## N5 O1 Zr6 (C2/m)
r²SCAN results
shear modulus: 138 GPa
Young's modulus: 349 GPa

## F2 O1 Se1 Tb2 (P6<sub>3</sub>/m)
r²SCAN results
shear modulus: 55 GPa
Young's modulus: 140 GPa

## BaMg2O3 (P-3m1)
r²SCAN results
shear modulus: 60 GPa
Young's modulus: 153 GPa

## calcium titanium oxide CaTi<sub>2</sub>O<sub>4</sub> (Cmcm)
r2SCAN+rVV10 results
shear modulus: 101 GPa
Young's modulus: 261 GPa

## Cl1 Sb2 Se1 (R-3m)
r2SCAN+rVV10 results
shear modulus: 12 GPa
Young's modulus: 31 GPa

## B4 Cr3 Si1 (Pmmm)
GGA-PBEsol results
shear modulus: 169 GPa
Young's modulus: 426 GPa

## radium yttrium oxide Ra<sub>2</sub>Y<sub>2</sub>O<sub>5</sub> (Pbam)
r²SCAN results
shear modulus: 38 GPa
Young's modulus: 99 GPa

## lanthanum nickel boride LaNi<sub>2</sub>B<sub>2</sub> (C2/c)
r²SCAN results
shear modulus: 52 GPa
Young's modulus: 141 GPa

## scandium nickel boride ScNiB<sub>4</sub> (Pbam)
r²SCAN results
shear modulus: 156 GPa
Young's modulus: 378 GPa

## scandium rhenium oxide Sc<sub>6</sub>ReO<sub>12</sub> (R-3)
r²SCAN results
shear modulus: 72 GPa
Young's modulus: 190 GPa

## ZnGaPS (R3m)
r²SCAN results
shear modulus: 47 GPa
Young's modulus: 118 GPa

## cubic NdPd3Se4 (Pm-3n, cubic)
r²SCAN results
shear modulus: 26 GPa
Young's modulus: 70 GPa